Simulation summary

[TASK] Hg2Cd2SeTe3 (No. 38): orientationally averaged effective hole mass (harmonic average) = 0.144 m_0